First-principles data

| Formula | Space group | Functional | Result |
|---|---|---|---|
| C18H42B20 | #2 | HSE06 | calculated minimum vertical gap between the valence and conduction bands 5.72 eV; calculated band gap with SOC 5.72 eV |
| CeMn3Cr4O12 | Im-3 | r2SCAN+U | electron DOS mass mde 7.4 m0; electron effective density of states (Nc) at 300 K 5e+20 cm^-3; energy separation to the next conduction band of the same spin 0.00 eV; separation between Ec↑ and Ec↓ 0.94 eV; hole effective mass 20 m0; hole DOS mass mdh 7.4 m0 |
| TiRhPdCu | #47 | r²SCAN | 3d orbital population per Cu atom (occupied states) 9.7; occupied Cu 3d band centre relative to EF -3.25 eV |
| Fr3Mg2H7 | #139 | r²SCAN | mh (∥ ab) 0.85 m0; c-axis hole mass mh,c 6.2 m0 |
| HfNbPt4 | #12 | r²SCAN | E_f -0.94 eV/atom |
| TlPuBr5 | #15 | r2SCAN+rVV10 shifted to the HSE06 gap | long-wavelength refractive index 2.14; optical permittivity ε_opt 4.56; refractive index at 589 nm 2.49; birefringence in the long-wavelength limit 0.118; Δn at 589 nm 0.185; direct absorption onset at α = 1 μm⁻¹ 1.82 eV |
| Hf5Sn2C3 | #166 | r²SCAN | E_f -0.90 eV/atom |
| LaIrAuGa2 | #129 | r²SCAN | interband ε2 at 3 eV 8.2; interband ε2 at 5 eV 7.4 |
| Y2ZnAl2 | #71 | r²SCAN | hyperbolic spectral bandwidth Δ(ħω) 0.00 eV; interband ε2 averaged over 800–2500 nm 28 |
| MoCr4Pt | F-43m | r²SCAN | volume 12.7 Å^3/atom |
| Fe4Co5 | #139 | r²SCAN | average QTAIM charge of Fe 0.19 e; average QTAIM charge of Co -0.15 e |
| TiCoPdZn | #99 | r2SCAN + spin-orbit coupling | orbital moment per Ti atom (M ∥ c) -0.006 Bohr magnetons; orbital moment per Co atom (M ∥ c) 0.040 Bohr magnetons; orbital moment per Pd atom (M ∥ c) -0.002 Bohr magnetons; local orbital moment on Ti for spin quantisation along the a axis -0.006 Bohr magnetons; local orbital moment on Co for spin quantisation along the a axis 0.043 Bohr magnetons; local orbital moment on Pd for spin quantisation along the a axis 0.002 Bohr magnetons |
| Y(NH3)5(BH4)3 | #173 | r2SCAN+rVV10 | volume 9.3 Å^3/atom |
| zirconium pyrophosphate | #14 | r²SCAN | P–O nearest-neighbor distance 1.51 Å; Zr–O nearest-neighbor distance 2.06 Å |
| LaAu2As2 | Cmcm | r²SCAN | calculated band gap with SOC 0.00 eV |
| Mg4RhSn2 | Cmmm | r²SCAN | C44 62.3 GPa; C55 36.7 GPa; C66 49.3 GPa |